{"compound": "wurtzite zinc(II) oxide", "system": "complex of a substitutional Ag impurity at the Zn site and a vacant O site, charge +2, spin 1/2, about Cs symmetry, nucleus: Ag with 3 O at 2.04 to 2.13 Å, part of the defect and with the most spin", "method": "hybrid DFT (HSE06)", "remark": "transition-metal guests' couplings missed their lab check; the orbital term is left out, and may be large", "isotropic hyperfine coupling constant of ¹⁰⁷Ag [MHz]": 92.5, "anisotropic ¹⁰⁷Ag hyperfine constant b (A_∥ = a + 2b) [MHz]": 27.2}
{"compound": "m-hafnium dioxide", "system": "substitutional Ag impurity at the Hf site, charge 0, spin 1/2, about C1 symmetry, nucleus: Ag with 4 O at 1.94 to 2.01 Å, part of the defect, 3.0 Å from the atom with the most spin", "method": "DD-PBE0 on HSE06 geometries", "remark": "transition-metal guests' couplings missed their lab check", "isotropic hyperfine coupling constant of ¹⁰⁷Ag [MHz]": 2.23, "anisotropic ¹⁰⁷Ag hyperfine constant b (A_∥ = a + 2b) [MHz]": -0.48}